First-principles data

r2SCAN+rVV10 gives RbPbCl3 (Pnma) a magnetic moment per atom of 0.00 Bohr magnetons per atom. DFT (r2SCAN) predicts that LiLa2CuO2Se2 (P-4m2) has a heat of formation of -2.46 eV per atom. the study of a defect (r2SCAN, against HSE06's band edges, with one trapped carrier's self-interaction removed) gives a Be-on-B substitution (Be_B) in YIn(BO3)2 (R-3) an impurity formation energy for a Fermi level at the center of the band gap of 0.77 eV. DFT (r2SCAN) predicts that Y3Zr2PbSn2 (Cmcm) has a magnetic moment per atom of 0.00 Bohr magnetons per atom. r2SCAN+U+rVV10 gives GeWO5 (P4/n) a magnetic moment per atom of 0.00 Bohr magnetons per atom. DFT (r2SCAN) predicts that Fe3Ir2 (C2/m) has an atomic volume of 13.0 Å³ per atom. DFT (r2SCAN) predicts that AlP (P2/m) has an atomic volume of 20.7 Å³ per atom. DFT (r2SCAN) gives Cu3GaAl10O18 (C2/m) an electron effective mass for density of states calculations of 0.59 m0, a density of states effective mass of holes m_dh of 12.86 m0, a minimum energy separation to the next conduction band for states near the CBM of 0.70 eV, a lightest principal electron mass of 0.44 m0, an electron effective mass in the heaviest direction of 0.73 m0 and a magnitude of the exchange splitting of the conduction band edge of 0.00 eV. DFT (r2SCAN) predicts that CaCd(AsO4)(OH) (Pnnm) has a calculated band gap of 3.16 eV. DFT (LDA) gives Zn23BeS23 (P1) a bulk modulus K of 73 GPa. DFT (r2SCAN) predicts that RbAgCuVS4 (Ama2) has a magnetic moment per atom of 0.00 Bohr magnetons per atom. hybrid DFT (HSE06) predicts that NaLiBe3O4 (I4_1/a) has a calculated lowest direct bandgap of 7.87 eV. HSEsol gives Ba2LuMgH3O3 (R3m) a calculated band gap of 4.03 eV. DFT (r2SCAN) predicts that Mg2ZnN2 (I4/mmm) has an atomic volume of 15.9 Å³ per atom. DFT (r2SCAN) gives interstitial He in Y4Pt2N (P4/mmm) (remark: in a cell of 14 atoms) a binding energy for single-He insertion of -1.45 eV and a volume occupied by a single inserted He atom of 5.4 Å³. r2SCAN with the RPA's correction predicts that a neutral vacant Sc site (Vac_Sc) in Cu3Au-type ScPt3 has a RPA-corrected E_f(V_Sc) of 5.75 eV. DFT (r2SCAN) predicts that Rb2MgCdF6 (P4/mmm) has a heat of formation of -3.12 eV per atom. DFT (r2SCAN) predicts that Nb4FeGa (P4/mcc) has a largest atomic magnetic moment of 1.96 μ_B, a μ_0M of 0.00 T, a Fermi-level spin polarization magnitude of 0.00 % and an energy by which FM order is favored over the best competing order of -33 meV per magnetic atom. DFT (r2SCAN) gives CsOs2As2 (I4/mmm) a magnetic moment per atom of 0.00 Bohr magnetons per atom. r2SCAN+D4 predicts that Bi2AuTe5 (R-3m) has a bulk modulus K of 46 GPa. r2SCAN+rVV10 predicts that Mg5InAl9Te20 (P1) has a density ρ of 4.44 g/cm^3, a formation energy with respect to competing phases of 6 meV atom⁻¹ and a cohesive energy of 3.40 eV per atom. r2SCAN+U+rVV10 gives Cs2La2Ti3O10 (I4/mmm) a modulus of elasticity in shear of 55 GPa and a Young's modulus E of 137 GPa. DD-RSH-CAM with spin-orbit coupling predicts that Pb4Zr3TiO12 (Pm) has a calculated band gap of 4.12 eV. DFT (r2SCAN) predicts that Cd3Al7B12 (P31m) has a density ρ of 4.40 g/cm^3, a formation energy with respect to competing phases of 44 meV atom⁻¹, a cohesive energy of 4.67 eV per atom and a Fermi-level density of states of 0.15 per eV per atom.